Crystal	Symmetry	System	Theory	Remark	Result
Cd3HgTe4	Amm2	-	PBEsol	-	density 6.004 g/cm³; mean distance to the nearest neighbour 2.792 Å; lattice constant a 4.615 Å; lattice constant b 11.19 Å; lattice constant c 11.23 Å; mean distance from Cd to its 4 nearest neighbours 2.820 Å
δ-GaSe	P63mc	Cd substituting for Ga (site 2 of 4), 12.5% Cd	PBEsol+D3(BJ)	doubtful	net spin moment of the cell 0.000 μB; largest spin moment on one atom 0.000 μB
tetragonal BaZnAl3	I4mm	Ge substituting for Al (Ge_Al) (5-fold site), 1 in 15	r²SCAN	-	lattice constant a 4.443 Å; lattice constant c 11.43 Å; mean distance from the doped site to its 5 nearest neighbours 2.716 Å; change in volume per atom -0.652 %
trigonal CsRbCd2P2	P-3m1	-	HISS	-	computed smallest direct gap 1.242 eV
cubic MgO2	Pa-3	Pt substituting for Mg (Pt_Mg), 25% Pt	TASK	-	net spin moment of the cell 2.015 μB; largest spin moment on one atom 0.325 μB
tetragonal Ba2AgZn4Ge3	P-4m2	-	optB86b-vdW	-	density of states within about 0.4 eV of the Fermi level 0.355 states/eV per atom
trigonal HfZrSbAs(11-20) slab	P-3m1	5.8 Å film	PBEsol	-	density of states within about 0.2 eV of the Fermi level 0.479 states/eV per atom
tetragonal Ti4CoCu3(100) slab	I4mm	10.7 Å film	HSE06	-	computed band gap 0.0 eV
orthorhombic FeAl(001) slab	Imma	16.3 Å film	HSE06	doubtful: the cells may be in different spin or electronic states, so their differences needn't come from the stated change	net moment 1.2 μB/atom
tetragonal Pt8Cu	I4/mmm	-	SevenNet-l3i5 (machine-learned potential)	-	energy of formation 0.0 eV/atom
monoclinic TaNi2S3	P21/m	2D form, 2 layers	rev-vdW-DF2	-	work function 5.5 eV
orthorhombic Ru2Rh3CoAl6	Fmmm	Ge substituting for Al (Ge_Al) (next to 4 Rh and 4 Ru), 1 in 12	r²SCAN	doubtful: the average over energy may be far from the value at the Fermi level itself, and can even change the other way	density of states within about 0.4 eV of the Fermi level 0.233 states/eV per atom
tetragonal LaRhSiN	P4/nmm	-	AM05	-	density of states within about 0.4 eV of the Fermi level 0.359 states/eV per atom
Pt2S3Se	-	2D form	PBEsol	doubtful	electron affinity 4.7 eV
Mg4Pd2Sn5	P2/m	Ga substituting for Sn (site 2 of 3), 1 in 15	PET-OMat-S (machine-learned potential)	-	substitution energy 0.1 eV
tetragonal Ca5Bi2O2	P4/mmm	-	PBEsol	-	mean electron mass 0.17 m_e
MgSn2	R32	Mn substituting for Mg, 1 in 8	BEEF-vdW	-	spin polarisation near the Fermi level -3.29 %; net spin moment of the cell 3.506 μB; largest spin moment on one atom 3.603 μB
tetragonal Mg4YAu5	P4/mmm	Cd substituting for Mg (Cd_Mg) (next to 8 Au and 6 Mg), 1 in 16	SOGGA	-	density of states within about 0.4 eV of the Fermi level 0.386 states/eV per atom
orthorhombic Sr2AuZn3	Imm2	-	r²SCAN	-	density of states within about 0.4 eV of the Fermi level 0.592 states/eV per atom
monoclinic Ag2HgSiS2Se2	C2	Sb substituting for Se (Sb_Se), 1 in 8	r2SCAN+D3(BJ)	doubtful: it includes the strain energy of another functional's geometry	substitution energy 1.5 eV
orthorhombic Pb2SeTe(100) slab	Pmmn	4.4 Å film	r²SCAN	-	electron affinity 3.4 eV
trigonal Al2BPAs2(11-20) slab	P3m1	7.5 Å film	r²SCAN	-	surface energy 0.5 J/m2
monoclinic Tl6Cd2BiSb	Pm	-	r²SCAN	-	volume 29 Å³/atom
cubic Ta3Sn	Pm-3n	-	optB88-vdW	-	density of states within about 0.4 eV of the Fermi level 1.039 states/eV per atom